Calculated properties

Calculations on tetragonal KHF2 (I4/mcm) (+2.4% (110) biaxial strain) with LDA yield a minimum optical phonon frequency ω_min at the Γ point (imaginary modes negative) of 104.6 cm^-1, an average electronic part of the relative permittivity of 2.001 and a long-wavelength index of refraction (isotropic average) of 1.415. As measured, unstrained KHF2 (I4/mcm) has a refractive index of 1.352 (at 589 nm, middle principal value).
With HSE06@PBE, we obtain for 4H-SiC a computed band gap E_g of 3.19 eV. As measured, it has a band gap of 3.3 eV (4H, approximate).
With PBEsol, we obtain for GdFeO3-type BaZrS3 (+3% (100) biaxial strain) (remark: without LO-TO splitting) an ω_max(Γ) of 356 cm^-1.
With PBE+U, we obtain for BaCr2Nb2O9 (Cmc21) a cell volume per atom of 13.8 Å3/atom.
With PBE, we obtain for hexagonal SrAuBi (P63/mmc) an E_f of -0.75 eV/atom.
Calculations on monoclinic LaScTa2O8 (Cm) (+1% uniaxial strain parallel to [100]) with PBEsol yield a longest Ta bond length in the first coordination shell of 2.160 Å and a mean strain normal to the load axis of -0.157 %.
With LDA, we obtain for trigonal CdZnS2 (P3m1) (-0.5% (0001) biaxial strain) a cell volume per atom of 20.9 Å3/atom.
Calculations on AlP (P63/mmc) with rVV10 yield a cell volume per atom of 26.4 Å3/atom.
With GLLB-SC, we obtain for triclinic In2Ga4ScAlSe12 (P1) (-1.5% (010) biaxial strain) a computed direct band gap of 1.566 eV.
Calculations on rhombohedral Sc2GaAlO6 (R3) with PBEsol (remark: doubtful) yield a harmonic mean of the directional hole effective masses of 1.147 mₑ.
With PBEsol, we obtain for tetragonal FeMn3Zn4 (P4/mmm) a cell volume per atom of 12.5 Å3/atom.
Calculations on orthorhombic In2NP (Pmn21) with PET-OMat-S (machine-learned potential) (remark: without LO-TO splitting) yield an ω_max(Γ) of 468 cm^-1.
With PBE, we obtain for trigonal Mo4Cr4CN7 (P3m1) (-1% (0001) biaxial strain) (remark: doubtful) a DOS within ~0.4 eV of E_F of 0.558 states/eV per atom, an E(ε) − E(0) of 3.953 meV per atom and an average of the two in-plane principal stresses (tension taken as positive) of -7.061 GPa.
With PBE, we obtain for hexagonal MoRu (P-6m2) (remark: without LO-TO splitting) an ω_max(Γ) of 147 cm^-1.
With PBEsol, we obtain for Hf2CoPt2Si4 (Imm2) a DOS within ~0.2 eV of E_F of 0.536 states/eV per atom.
Calculations on Sr2HfZrO6 (C2/m) with SevenNet-l3i5 (machine-learned potential) yield a cell volume per atom of 14.2 Å3/atom.
Calculations on rhombohedral BiIn2GaSe6 (R3) with GLLB-SC yield a harmonic mean of the directional hole effective masses of 0.639 mₑ.
With PBE+U, we obtain for Ba2IrMnO6 (I4/mmm) an E_f of -2.29 eV/atom.
Calculations on hexagonal MoSiC2 (P63mc) (-2% (0001) biaxial strain) with PBE yield a computed band gap E_g of 0.00 eV.
Calculations on cadmoselite (CdSe) (uniaxial strain ∥ [0001]: +3%, transverse dimensions constant) with PBE yield a computed direct band gap of 0.550 eV. In the lab, unstrained CdSe (P63mc) shows a band gap of 1.8 eV (295 K).
Calculations on tetragonal LaZnPO (P4/nmm) with GW (G₀W₀@PBE) yield a computed band gap E_g of 1.44 eV. In the lab, it shows a band gap of 1.5 eV (approximate).
Calculations on rhombohedral Sc3In2N5 (R-3m) with PET-OMat-S+D3(BJ) (machine-learned potential) yield a G_H of 114.4 GPa, a modulus of elasticity (Hill average) of 285.1 GPa, a c11 of 372.2 GPa, a c12 of 108.2 GPa, a c13 of 96.12 GPa and a c33 of 339.1 GPa.
With r2SCAN+D3(BJ), we obtain for PbSiGe2 (P3m1) (-3% biaxial strain in the (11-20) plane, other dimensions held) a DOS within ~0.2 eV of E_F of 0.149 states/eV per atom.
With SCAN, we obtain for tetragonal KGaF4 (I-4m2) a harmonic mean of the directional hole effective masses of 3.735 mₑ.